Simulation summary

At the vdW-DF2 level, ordered MgSn0.5Ge0.5O3 (space group C2/m, No. 12) (remark: doubtful: the cell and its end members may not have kept one structure) shows a ΔH_mix relative to MgGeO3 (Cmcm) and MgSnO3 (Cmcm) of 5.740 meV/atom.